First-principles data

r2SCAN predicts that Cs2OsCdH6 in Fm-3m has a mass per unit volume of 4.94 g cm⁻³, an energy relative to competing phases of 273 meV atom⁻¹, a cohesive energy Ec of 2.42 eV atom⁻¹ and a density of states at the Fermi level of 0.07 per eV per atom.